## CsCaMnCl6(100) (C2), 3.5 Å thin film
hybrid DFT (HSE06) results
mean nearest-neighbour distance: 2.440 angstrom
film thickness measured between the outermost atomic centers: 2.990 angstrom
minimum interatomic distance: 2.191 angstrom

## Ba2Sr2P2O (I4/mmm), (100) surface, 9.6 Å film
hybrid DFT (HSE06) results
calculated band gap: 1.11 eV

## MnPt4Ni5(110) (P4/m), 8.4 Å thin film
vdW-DF-cx results
net spin moment: 0.75 μB/atom

## Sr2SnO4 (Cmce), substitutional Cu impurity at the Sn site (Cu_{Sn}), 1 of 4 replaced
hybrid DFT (HSE06) results
unit-cell edge length a: 5.673 angstrom
unit-cell parameter b: 12.41 angstrom
cell length c: 5.722 angstrom
average nearest-neighbor distance at the 6-coordinate dopant site: 1.946 angstrom
atomic volume change ΔΩ/Ω0: -2.872 %

## V2Pd (Fd-3m), neutral missing Pd atom (Va_{Pd}), V-rich limit, 24-atom supercell
DFT (r2SCAN) results
E_form: 3.77 eV

## CsVS3 (P-1), Ba substituting for Cs, 25% Ba
DFT (PBEsol) results
unit-cell edge length a: 5.760 angstrom
unit-cell parameter b: 7.160 angstrom
cell length c: 7.377 angstrom
average nearest-neighbor distance at the 8-coordinate dopant site: 3.307 angstrom
atomic volume change ΔΩ/Ω0: -4.164 %

## LaFI2 (P63/mmc), nanosheet, 1 monolayer
BLYP+D3(BJ) results
ionisation energy: 6.05 eV

## K2NiF4-type Ca2SiO4 (I4/mmm), Ru substituting for Ca, 1 in 10
DFT (PBEsol) results
energy of substitution: 8.76 eV

## ordered LaSe0.75S0.25 (Pm-3m)
DFT (LDA) results
DOS within ~0.4 eV of EF: 0.590 states/eV per atom

## TaMoCN (P-3m1)
r2SCAN+rVV10 results
DOS within ~0.4 eV of EF: 0.279 states/eV per atom

## Mo8Co3Ir5 (Fmm2)
SevenNet-0 (machine-learned potential) results
compression modulus: 246 GPa

## Zn5Se4Te (Cm), Ga substituting for Zn (next to 3 Se and 1 Te), 1 in 15
r2SCAN+rVV10 results
energy of substitution: 1.56 eV

## Sc4IrCo2 (R-3m), substitutional Zn impurity at the Co site (Zn_{Co}), 1 of 8 replaced
DFT (PBEsol) results
DOS within ~0.4 eV of EF: 0.585 states/eV per atom

## FeBiO4 (Cmmm), neutral antisite Bi on the Fe sublattice (Bi_{Fe}), supercell size: 24 atoms
hybrid DFT (HSE06) results
DOS within ~0.4 eV of EF: 0.088 states/eV per atom
electron spin polarization in an energy window around EF: -31.64 %
net spin magnetic moment per cell: 14.14 μB
max. atomic spin moment ms: 4.168 μB

## VTeI (P21/m)
rev-vdW-DF2 results
average volume per atom: 28.4 Å^3/atom

## YNiAl2 (Cmmm)
MACE-MPA-0 (machine-learned potential) results
average volume per atom: 18.7 Å^3/atom

## Cd2SnS4 (I-42m)
PET-MAD-S 1.6 (machine-learned potential) results
average volume per atom: 26.8 Å^3/atom

## BaCu2HfSe4(001) (I222), 12.7 Å thin film
hybrid DFT (HSE06) results
E_surf: 0.17 J m-2

## ordered Si0.25Ge0.75C (Cm)
PET-OMat-S (machine-learned potential) results
energy relative to the composition-weighted average of SiC and GeC in their P63mc forms: 9.836 meV/atom

## KLi2AcBi2 (P-3m1)
PET-OMat-S (machine-learned potential) results
ΔHf: -0.66 eV/atom

## ordered HgSe0.4Te0.6 (I-4m2)
PET-MAD-S 1.6 (machine-learned potential) results
average volume per atom: 33.2 Å^3/atom

## SrCaNI (P63mc), neutral Ca vacancy, 32-atom cell
DFT (r2SCAN) results
calculated largest energy gap near the Fermi level: 1.850 eV
calculated electronic gap between occupied and empty levels: 0.110 eV

## K3ScH6 (C2/m)
PET-MAD-S 1.6 (machine-learned potential) results
ΔHf: -0.35 eV/atom

## Sr2PoS (P4/mmm)
DFT (PBEsol) results
compression modulus: 39 GPa